Formula & System & Functional & Remark & Result \\
\hline
Si(100)-(2×1), with one H on each dimer atom & reaction hexyne → C6H10* (in which the surface's Si-Si bond parts; hexyne = 3-hexyne), 1.18 nm² cell & HSE06-D3(BJ)//r²SCAN+rVV10 & r2SCAN+rVV10 missed its lab check on barriers & reaction barrier from the adsorbed state 1.83 eV; TS energy relative to separated reactants 1.36 eV \\
OH-terminated SiO2(101) (α-cristobalite, single silanols, 4.9 OH nm⁻²) & etch step (*O)3SiH + HCl(g) → (*O)2SiHCl + *OH (HCl breaking the Si-O back bond), in-plane cell area of 1.63 nm² & HSE06-D3(BJ)//r²SCAN+rVV10 & r2SCAN+rVV10 missed its lab check on barriers & activation energy Ea with respect to the adsorbed reactant state 1.49 eV; barrier height relative to the separated reactants 1.00 eV; Ea (reverse) 0.39 eV \\